Simulation summary

With HSE06-D3(BJ)//r2SCAN+rVV10, we obtain for the reaction Ru(EtCp)* + H2 → RuH* + EtCpH on surface product of Ru(CpEt)2 + O-H* → O-Ru(CpEt)* + HCpEt on a-Al2O3 with 7.2 OH sites per square nanometer (1.11 nm² cell) (remark: not checked against measurements; a lower path may exist; a structure isn't fully relaxed; one patch of a glass that a learned potential made; the reference surface relaxed to a lower form; the slab has a lower form) a transition-state level, with the zero of energy at the separated reactants of 1.16 eV. Calculations on the reaction Ru(acac)2(CO)2 → Ru(acac)2(CO)* + CO (Ru(acac)2(CO)2 = bis(acetylacetonato)dicarbonylruthenium) at a full inhibitor layer of (dimethylamino)trimethylsilane (bound by SiMe3(NMe2) + H* → SiC3H9* + C2H7N; 0.7 per nm²) on methylated amorphous SiO2 with 2.8 × 10¹⁴ Si-CH3/cm² and 1.4 × 10¹⁴ OH/cm² (SiOCH model) (1.45 nm² cell) with rev-vdW-DF2//r2SCAN+rVV10 (remark: not checked against measurements; one patch of a glass that a learned potential made; the slab may have a lower form) yield a transition-state level, with the zero of energy at the separated reactants of 1.36 eV, an activation barrier from the adsorbed state of 2.27 eV, a change in transition-state energy due to the inhibitor (inhibited − uninhibited, most favorable site on each) of 0.45 eV, a ΔE_rxn (separated reactants → adsorbed products) of 1.25 eV and an E(separated products) − E(separated reactants) of 1.45 eV. Calculations on the reaction MoCl5 → MoCl4* + Cl* at a full inhibitor layer of trimethylamine (bound by NMe3 → C3H8N* + ½ H2; 3.3 per nm²) on clean (110) facet of Mo (1.54 nm² cell) with optB88-vdW//r2SCAN+rVV10 (remark: not checked against measurements; the inhibitors move aside, over an unknown barrier) yield a transition-state level, with the zero of energy at the separated reactants of -3.89 eV, an activation barrier from the adsorbed state of 0.03 eV and a ΔE_rxn (separated reactants → adsorbed products) of -4.10 eV. With rev-vdW-DF2//r2SCAN+rVV10, we obtain for the reaction WF6 → WF6* (between the inhibitors) at a full inhibitor layer of acetylacetone (enol) (bound by Hacac → C5H7O2* + ½ H2; 3.4 per nm²), less one molecule per cell, on bare TiN(100) surface (1.78 nm² cell) (remark: not checked against measurements; the top may be a constrained point on the way into the layer) a transition-state level, with the zero of energy at the separated reactants of -0.56 eV. With r2SCAN+rVV10, we obtain for the reaction Ru(tmm)(CO)3 → C7H5O3Ru* + H* (by C-H scission; Ru(tmm)(CO)3 = tricarbonyl(trimethylenemethane)ruthenium) at a full inhibitor layer of aniline (bound by aniline → aniline*; 1.8 per nm²) on clean (111) facet of Pt (1.67 nm² cell) (remark: not checked against measurements; the inhibitors move aside, over an unknown barrier; the top may be a constrained point on the way into the layer) a transition-state level, with the zero of energy at the separated reactants of -0.19 eV and a change in transition-state energy due to the inhibitor (inhibited − uninhibited, most favorable site on each) of 2.84 eV. Calculations on the reaction [C8H17O3P]H* + RuO4 → [C8H17O3P]ORuO2(OH)* at a full inhibitor layer of octylphosphonic acid (bound by OctPO3H2 + NH2* → PC8H18O3* + NH3; 4.3 per nm²) on amorphous Si3N4 film surface with NH2 and NH site densities of 4.3 and 4.3 nm⁻², respectively (1.16 nm² cell) with r2SCAN+rVV10 (remark: not checked against measurements; its edge-sharing tetrahedra may be unusually reactive; one patch of a glass that a learned potential made; the slab has a lower form) yield a transition-state level, with the zero of energy at the separated reactants of 0.56 eV, an activation barrier from the adsorbed state of 1.03 eV and a ΔE_rxn (separated reactants → adsorbed products) of -1.57 eV. With r2SCAN+rVV10, we obtain for the reaction Ru(tmm)(CO)3 → Ru(tmm)(CO)2* + CO (Ru(tmm)(CO)3 = tricarbonyl(trimethylenemethane)ruthenium) at a full inhibitor layer of butylphosphonic acid (bound by BuPO3H2 + H* → PC4H10O3* + H2; 5.1 per nm²), less one molecule per cell, on H-capped silicon (100)-(2×1) surface, one H on each atom of the dimers (1.18 nm² cell) (remark: not checked against measurements; from a constrained structure, not a true saddle) a transition-state level, with the zero of energy at the separated reactants of 5.53 eV, an activation barrier from the adsorbed state of 6.15 eV and a change in transition-state energy due to the inhibitor (inhibited − uninhibited, most favorable site on each) of 4.19 eV. With HSE06-D3(BJ)//r2SCAN+rVV10, we obtain for the reaction O-[C4H12NSi]* + Hf(MeCp)2Me2 → O-Hf(MeCp)2Me* + [C4H12NSi]Me (Hf(MeCp)2Me2 = dimethylbis(methylcyclopentadienyl)hafnium) at a full inhibitor layer of bis(dimethylamino)dimethylsilane (bound by SiMe2(NMe2)2 + H* → SiC4H12N* + C2H7N; 1.7 per nm²), less one molecule per cell, on a-HfO2 (6.7 OH/nm²) (1.19 nm² cell) (remark: not checked against measurements; an unconfirmed saddle; one patch of a glass that a learned potential made; other bonds change too) a transition-state level, with the zero of energy at the separated reactants of 1.52 eV and an activation barrier from the adsorbed state of 3.14 eV. Calculations on the reaction O-H* + TiCl4 → O-TiCl3* + HCl on disordered RuO2 layer on Ru(0001), with 3.8 OH per nm² (a model of ruthenium's native oxide) (1.57 nm² cell) with RPBE//r2SCAN+rVV10 (remark: r2SCAN+rVV10 missed its lab check on barriers; a structure isn't fully relaxed; its electronic state is in doubt; one patch of a glass that a learned potential made; other bonds change too) yield a transition-state level, with the zero of energy at the separated reactants of 1.07 eV. Calculations on the reaction HfCp2Cl2 → C10H9Cl2Hf* + H* (by C-H scission; HfCp2Cl2 = dichlorobis(cyclopentadienyl)hafnium) at a full inhibitor layer of aniline (bound by aniline → C6H6N* + ½ H2; 2.0 per nm²) on clean (110) facet of W (1.48 nm² cell) with optB88-vdW//r2SCAN+rVV10 (remark: not checked against measurements) yield a transition-state level, with the zero of energy at the separated reactants of -0.33 eV, an activation barrier from the adsorbed state of 0.76 eV, a change in transition-state energy due to the inhibitor (inhibited − uninhibited, most favorable site on each) of 1.21 eV and a ΔE_rxn (separated reactants → adsorbed products) of -1.24 eV. Calculations on the reaction P=O + H2O → P(OH)-OH of one molecule with one P=O bond in Si32P4O74 model of phosphosilicate glass with one phosphorus atom per eight silicon atoms (at one 1.45 Å bond picked as typical, with the attacked P bonded to O at 1.45, O at 1.57, O at 1.57 and O at 1.58 Å, and the double bond's O to 1 P) with r2SCAN+rVV10 (remark: barely checked against measurements; the glass is a bond-switching model; probably about 0.2 eV too low, to judge by coupled cluster on molecules) yield a reaction barrier measured from the free molecule and the empty glass of 1.09 eV and an activation barrier ΔE‡ referenced to the molecule's most stable precursor state at the bond of 1.58 eV. With optB88-vdW//r2SCAN+rVV10, we obtain for the reaction [C5H7O2]* + Ru(chd)(CO)3 → [C5H7O2]Ru(chd)(CO)2* + CO (Ru(chd)(CO)3 = tricarbonyl(1,3-cyclohexadiene)ruthenium) at a full inhibitor layer of acetylacetone (enol) (bound by Hacac → C5H7O2* + ½ H2; 2.5 per nm²), less one molecule per cell, on bare Ru(0001) (1.57 nm² cell) (remark: not checked against measurements; an unconfirmed saddle) a transition-state level, with the zero of energy at the separated reactants of -0.26 eV and an activation barrier from the adsorbed state of 2.21 eV.